compound	space group	method	lowest optical-branch frequency at the BZ center (negative for an imaginary mode) [cm^-1]	mean electronic dielectric constant ε∞	directionally averaged long-wavelength refractive index	extraordinary minus ordinary refractive index
LuLiSTe	R-3m, No. 166	r²SCAN	56.96	6.245	2.499	-0.023